Crystal, Space group, System, Theory, Remark, Result
Ru65P35 in the amorphous state, -, melt-quenched, LDA on PBEsol geometries, a learned potential made the glass, DOS at the Fermi level 0.71 states/(eV atom)
MoP, P-6m2, "free-standing 1.56 nm diameter [0001] nanowire, 42 atoms per repeat, as Mo21P21", PBEsol + non-self-consistent spin-orbit coupling on rescaled r²SCAN geometries, "functionals differ widely on its moments; its moments gain little, and may vanish with more k-points; run without spin, though it may be magnetic", N(E_F) 0.771 states/(eV atom)